## Cu2AuSiS4 [I-42m], point defect Si_S⁰, 32-atom cell, from the pure elements
DFT-PBEsol results
formation energy: 1.62 eV

## InMgSrBa (110) surface [F-43m], 11.7 Å film
DFT-PBEsol results
density of states within about 0.2 eV of the Fermi level: 0.756 states/eV per atom

## RhCuLaGe2 (100) surface [I-4m2], 4.2 Å film
HSE03 results
calculated band gap: 0.00 eV

## AgNb3 [Fm-3m]
DFT-PBEsol results
bulk modulus: 178 GPa